{"compound": "cubic ZnF2", "space_group": "Fm-3m", "system": "(210) face", "method": "r²SCAN", "length of the adsorbed CO's bond [Å]": 1.119}